amorphous indium-gallium oxide (1:1 In:Ga), In atom (bonded to 5 O and 1 H; to 5 O without the defect; 1.94 Å from the defect) at an O vacancy holding two H (charge 0; as two H on metals; the missing O was bonded to 2 In and 2 Ga; nearest metals Ga at 2.2 Å, Ga at 2.2 Å, In at 2.3 Å, In at 2.8 Å and In at 3.4 Å)
functional: LAK on r²SCAN geometries
remark: such values missed their lab check, which had only other elements; a learned potential made the glass; the sign means little, as η is near 1
C_Q (e²qQ/h) of ¹¹⁵In: 122 MHz

am-In₂O₃, In atom (bonded to 4 O; 3.18 Å from the defect) at interstitial H (charge +1; as a hydroxyl; nearest metals In at 2.7 Å, In at 2.7 Å, In at 2.7 Å, In at 3.2 Å and In at 3.8 Å)
functional: LAK on r²SCAN geometries
remark: such values missed their lab check, which had only other elements; a learned potential made the glass; the structure isn't a minimum in HSE06
C_Q (e²qQ/h) of ¹¹⁵In: -135 MHz

amorphous In-Ga-Zn-O (In:Ga:Zn = 2:3:1), In atom (bonded to 4 O and 1 H; to 4 O without the defect; 2.40 Å from the defect) at an O vacancy holding one H (charge +1; as H on metal; the missing O was bonded to 3 In; nearest metals In at 2.0 Å, In at 2.1 Å, In at 2.4 Å, Ga at 3.1 Å and Zn at 3.3 Å)
functional: HSE06 on r²SCAN geometries
remark: such values missed their lab check, which had only other elements; a learned potential made the glass
C_Q (e²qQ/h) of ¹¹⁵In: 433 MHz

amorphous indium-zinc oxide (2:1 In:Zn), In atom (bonded to 5 O; to 6 O without the defect; 2.49 Å from the defect) at an O vacancy with one H 3.3 Å away (charge -1; as H on metal; the missing O was bonded to 3 In and 1 Zn; the metals nearest to the vacant site are In at 1.8 Å, In at 1.9 Å, In at 2.0 Å, In at 3.4 Å and In at 3.5 Å)
functional: HSE06 on r²SCAN geometries
remark: such values missed their lab check, which had only other elements; a learned potential made the glass; metals trap two of the electrons, and in HSE06 such forms are almost never as stable as charge +1
C_Q (e²qQ/h) of ¹¹⁵In: 192 MHz